CoPdNi₂ in P3m1 / HSE06 hybrid DFT (remark: doubtful: the cells may be in different spin or electronic states, so their differences needn't come from the stated change) / net magnetic moment μ 0.95 μB/atom
SrPtGa6 in P4/mmm, neutral H interstitial, 32-atom cell, from the pure elements / r2SCAN meta-GGA / formation energy 0.52 eV
Rh₆SnPb in Cmmm / LDA (VWN) / N(E) within ~0.4 eV of E_F 1.128 states/eV per atom
ordered Sc₂Te₁.₇₅Se₁.₂₅ in P1 / r2SCAN meta-GGA / heat of formation -1.65 eV atom⁻¹
Ti₄VN₄ in I4/m, Nb dopant on a vanadium site, 1 in 4 / DFT (PBEsol) / cell parameter a 6.564 angstrom / unit cell dimension c 4.225 angstrom / mean dopant-site bond length (CN = 4) 2.127 angstrom / volumetric strain based on volume per atom 1.295 %
Sr₄In₃AuN₄ in I4mm / SevenNet-0 (machine-learned potential) / heat of formation -0.42 eV atom⁻¹
YFeIrSi₂ in I4̄m2 / r2SCAN meta-GGA / heat of formation -0.87 eV atom⁻¹
Ti₅VGa₆ in Immm, neutral Ga vacancy (next to 4 Ga, 6 Ti and 2 V), 36-atom cell / r2SCAN meta-GGA / avg. 1NN radial relaxation around the defect (+ outward, − inward) -0.037 angstrom / max. displacement of host atoms 0.091 angstrom
MgPt₂Ga in P6₃/mmc / OFR2 / N(E) within ~0.4 eV of E_F 0.388 states/eV per atom
Cs₂SiH₆ (112̄0) in P3̄m1, 11.5 Å film / HISS+SOC / electron affinity (EA) 1.54 eV
RuCo4Ni2 in I4mm, (100) surface, 3.8 Å film / BEEF-vdW / electron work function 4.62 eV
CdZn4S2Se3 in Imm2, (100) surface, 7.9 Å film / optPBE-vdW / electron affinity (EA) 4.18 eV